Computed values

formula & space group & case & theory & remark & relative energy vs. Cm ordering [meV atom⁻¹] \\
\hline
Ge$_{2}$BiSbTe$_{5}$ & P1, triclinic & P1 order with 67% unlike pairs & PBE & - & 0.469 \\
ordered Cd$_{0.25}$Zn$_{0.75}$O & P1, triclinic & P1 order with 42% unlike pairs & PBE & doubtful: it includes the strain energy of another functional's geometry & -0.057 \\
ordered Ga$_{0.5}$Al$_{0.5}$As & Cm, monoclinic & - & LDA & doubtful: it includes the strain energy of another functional's geometry & -0.464 \\
ordered HgS$_{0.5}$Se$_{0.5}$ & Pmc2$_{1}$, orthorhombic & - & PBEsol & - & -2.407 \\
Sc$_{3}$Al$_{2}$InN$_{6}$ & P-1, triclinic & P-1 order with 43% unlike pairs & LDA & doubtful: it includes the strain energy of another functional's geometry & -1.636 \\
ordered PtSe$_{0.5}$Te$_{1.5}$ & P-1, triclinic & - & PBEsol & - & 1.151 \\
ordered AlP$_{0.5}$As$_{0.5}$ & R3m, rhombohedral & - & rSCAN & doubtful: it includes the strain energy of another functional's geometry & 3.806 \\
Ti2CN & C2/m & - & PET-OMat-S (machine-learned potential) & - & 1.903 \\
InGaAlSb$_{3}$ & P1, triclinic & P1 order with 56% unlike pairs & PBEsol & - & 0.139 \\
TaVMoO$_{8}$ & P1, triclinic & P1 order with 100% unlike pairs & LDA & doubtful: it includes the strain energy of another functional's geometry & 6.563 \\
ordered W$_{0.5}$Mo$_{0.5}$N & P-3m1, trigonal & - & PBE & doubtful: it includes the strain energy of another functional's geometry & 12.82 \\
HfTa$_{2}$Nb$_{2}$C$_{5}$ & P1, triclinic & P1 order & r²SCAN+SOC & doubtful: it includes the strain energy of another functional's geometry & -2.857 \\